r²SCAN, against HSE06's band edges predicts that Si on P's site in Sr2P2Se6 [P21/c] has a dopant acceptor level above the valence-band top of 0.65 eV and a defect's deepest level, from the nearer band edge of 0.65 eV.

DFT (r2SCAN) predicts that W<sub>3</sub>HfCs<sub>2</sub>O<sub>12</sub> [P4<sub>3</sub>32] has an energy of formation of -2.6 eV per atom.

DFT (r2SCAN) gives delafossite silver ferrite [R-3m] a shear modulus of 38 GPa and a Young's modulus of 106 GPa.

DFT (r2SCAN) predicts that Bi<sub>12</sub>Ir<sub>4</sub>Ba(301) surface [Im-3] has a surface energy of 0.8 J/m².

DFT (r2SCAN) predicts that Zn3Ge5Re4O6N10 [R3m] has an energy of formation of -0.7 eV per atom.

rev-vdW-DF2 gives SrPbS4 [P4/nbm] an energy of formation of -1.0 eV per atom.

hybrid DFT (HSE06) predicts that Bi<sub>2</sub>Ca<sub>9</sub>Te<sub>6</sub> [Cmc2<sub>1</sub>] has a calculated least direct gap of 1.17 eV and a calculated band gap with spin-orbit coupling of 0.94 eV.

DFT (r2SCAN) predicts that the (11-20) surface of Pb2La15Ga2Al13O48 [R3] has a surface energy of 1.4 J/m².

DFT (r2SCAN) predicts that PdMgTeO<sub>6</sub>(0001) surface [P-31c] has an ionization potential of 8.3 eV.

DFT (r2SCAN) predicts that Zr3Ti7Si6 [P-62m] has a largest atomic moment of 0.26 μB, a magnetisation of 0.00 T, a size of the spin polarisation at Fermi level of 0.00 % and a lead of parallel spins over the best other order of -4 meV per magnetic atom.

DFT (r2SCAN) predicts that AlRhO3 [R-3] has an energy of formation of -2.0 eV per atom.

DFT (r2SCAN) predicts that NbO<sub>2</sub> (niobium dioxide) [P2<sub>1</sub>/c] has an energy of formation of -2.7 eV per atom. Measurements on NbO2 (I41/a) find a formation enthalpy of -796.2 kJ/mol, or -2.751 eV/atom (298 K).

hybrid DFT (HSE06) gives Bi3AsO6 [C2/m] a calculated least direct gap of 3.10 eV.

DFT-PBEsol predicts that AlCu<sub>2</sub>Te<sub>3</sub> [Cmc2<sub>1</sub>] has a volume of 26 Å³ per atom.

r²SCAN+rVV10 gives CdMgTe<sub>2</sub>(01-18) surface [R3m] a surface energy of 0.4 J/m².

DFT (r2SCAN) predicts that PtPd<sub>4</sub>Hf<sub>9</sub> [P4/mmm] has a volume of 19 Å³ per atom.